Computed values

At the PBE0 level, a pair made of Ga-site Sn and In-site W in InGaZnO₄ (P2/m) (ordered alloy phase) (remark: Sn_Ga–W_In(+4) can rearrange into a lower defect; Sn_Ga–W_In(+4) may not be converged; Sn_Ga–W_In(+3) can rearrange into a lower defect) shows an E(3+/4+) - E_VBM of 2.20 eV.

According to r2SCAN, the (100) facet of L21 Ru₂FeSi (terminated by 2 Ru, with FeSi beneath) has a work function φ of 4.25 eV.

According to r2SCAN, the (10-10) surface of SmCuSn (P63mc) (ending in half a plane of Sm over CuSn) has an isotropic part of the surface stress tensor (positive for tension) of 0.0 N/m.

According to r2SCAN, the (111) facet of B2 TiIr (Ti-terminated, with Ir beneath) has a work function φ of 2.78 eV.

At the r²SCAN+rVV10 with HSE06 band edges level, an In monovacancy in InAl₂As₃ (Cc) (remark: further charges may be stable) shows an E(2−/+) - E_VBM of 0.82 eV, an E_CBM - E(2−/+) of 1.21 eV, an E(3−/2−) - E_VBM of 1.27 eV and an E_CBM - E(3−/2−) of 0.77 eV.

According to HSE06, Th vacancy in Ba3ThSe5S2 (Imm2) (remark: further charges may be stable) has an E(3+/4+) - E_VBM of 0.08 eV, an E_CBM - E(3+/4+) of 2.40 eV, an E(2+/3+) - E_VBM of 0.17 eV, an E_CBM - E(2+/3+) of 2.31 eV, an E(+/2+) - E_VBM of 0.30 eV and an E_CBM - E(+/2+) of 2.18 eV.

At the r2SCAN level, the (101) facet of TmPt₂Si₂ (I4/mmm) (terminated by a half layer of Tm, with Pt beneath) shows an E_surf of 1.41 J m-2.

According to r²SCAN+rVV10 with HSE06 band edges, S on the In site in ScInS₃ (Cmc2₁) has a zero-phonon line for electron capture in charge state 0 of 1.54 eV, a reorganization energy for electron capture by the q = 0 defect of 0.69 eV, a mean phonon energy E_ph for capture of an electron by the 0 charge state of 26 meV, a lower limit on the Huang–Rhys factor for electron capture by a center of charge 0 of 26.3, a classical barrier for electron capture by multiphonon emission at a center of charge 0 of 0.27 eV and a PL band maximum ħω_max for radiative capture of a CBM electron in charge state 0 of 0.86 eV.

According to r2SCAN, the (100) facet of LaB₂C₂ (P4/mbm) (terminated by a half layer of La, with B beneath) has a work function φ of 1.79 eV.

According to r2SCAN, the (001) facet of UPb (I4₁/amd) (UPb-terminated, with UPb beneath) has a work function φ of 3.34 eV.

At the r²SCAN with HSE06 band edges level, P on the Al site in ordered In₀.₅Al₀.₅P (I-42d) shows an E(+/2+) - E_VBM of 1.23 eV, an E_CBM - E(+/2+) of 1.12 eV, an E(0/+) - E_VBM of 1.39 eV, an E_CBM - E(0/+) of 0.97 eV, an E(−/0) - E_VBM of 2.19 eV and an E_CBM - E(−/0) of 0.17 eV.

According to r²SCAN with HSE06 band edges, O-site N in δ′-SrSiO₃ (4e Wyckoff site, (x, y, z) = (0.32, 0.06, 0.54)) has a 300 K emission peak width (FWHM) for capture of a CBM electron by the 0 charge state of 0.82 eV.

At the r2SCAN level, a random substitutional alloy of Zn₀.₈₅₇Pb₀.₁₄₃Se (F-43m) (remark: The cell didn't keep the structure that is given, since its atoms moved up to 1.3 Å from their sites, so its values are those of a distorted form) shows a heat of mixing of 39.2 meV atom⁻¹, an enthalpic interaction parameter of 0.640 eV per shared site, a D_calc of 5.62 g cm⁻³ and a deviation from Vegard's law, (V − V_Vegard)/V_Vegard of -1.9 %.

At the r2SCAN level, the (110) facet of La₂InGe₂ (P4/mbm) (terminated by a half layer of In, with La beneath) shows an E_surf of 0.87 J m-2.

According to r2SCAN, the (103) facet of BaRu₂P₂ (I4/mmm) (Ru-terminated, with BaP₂ beneath) has a Δz of surface Ru (positive away from the slab center) of -0.14 angstrom.

At the r2SCAN level, the (100) surface of SmIrSb (Pnma) (ending in Sm over Sb) shows a Δz of surface Sm (positive away from the slab center) of -0.34 angstrom.

According to r²SCAN with HSE06 band edges, Ca-site Li in CaPbF₆ (Fm-3m) (in equilibrium with the competing phases the host would decompose into) (remark: further charges may be stable) has a defect formation energy at mid-gap of 1.45 eV.

At the r²SCAN with HSE06 band edges level, interstitial Dy in DyPS₄ (I4₁/acd) (at the allowed chemical potentials that minimize its formation energy) shows a defect formation energy at mid-gap of 2.99 eV.

At the r2SCAN level, B1 CaS shows a formation energy per atom of -2.46 eV per atom. In the lab, it shows a formation enthalpy of -114.3 kcal/mol (298 K).

According to r2SCAN, a neutral O vacancy in Zn2Ge3O8 (P4332) (site 24e at 0.1 0.14 0.4, O-rich) has an energy of formation of 4.27 eV.

According to r²SCAN+rVV10, the (001) facet of ordered InAs₀.₂₅P₀.₇₅ (Amm2) (terminated by a half layer of In, with 2 P beneath, from the bulk band edges) has an E_vac − E_CBM of 4.12 eV.

At the r²SCAN+rVV10 with HSE06 band edges level, Te-site F in Cu₂MgSiTe₃S (Cm) (4b site (0.13, 0.24, 0.74)) shows an E(−/+) - E_VBM of 0.87 eV and an E_CBM - E(−/+) of 0.85 eV.

At the r2SCAN level, ordered MnSb₀.₇₅As₀.₂₅ (P-6m2) shows a volume magnetization μ_0M of 1.06 T and a DOS spin polarization at E_F of 8 %.

At the r²SCAN+U level, the (0001) facet of NiAs₂O₆ (P-31m) (terminated by a half layer of Ni, with 3 O beneath) shows an E_CBM − E_SS (lowest unoccupied surface state) of 0.62 eV and an isotropic part of the surface stress tensor (positive for tension) of -2.3 N/m.